PtCd3 in I4/mmm was studied in r2SCAN+SOC, where its N(E) within ~0.2 eV of E_F equals 0.280 states/eV per atom and its average Fermi velocity equals 9.989 10⁵ m/s. Within BEEF-vdW, ordered ZrTe0.5Se0.5 in P-6m2 is found to have a N(E) within ~0.2 eV of E_F of 0.386 states/eV per atom and an average Fermi velocity of 3.374 10⁵ m/s. Within PBEsol, ordered Zr0.8Ti0.2In in P4/mmm is found to have a N(E) within ~0.2 eV of E_F of 0.705 states/eV per atom. Y2Ni2Zn in Immm (+0.75% shear strain between [100] and [010]) was studied in r2SCAN, where its N(E) within ~0.2 eV of E_F equals 0.629 states/eV per atom, its total energy per atom referenced to zero strain equals 0.167 meV/atom and its shear stress equals 0.393 GPa.